1. Hf3VC4 (space group Pmmm), on the lattice of Hf3TaC4: LDA calculated bandgap energy 0.00 eV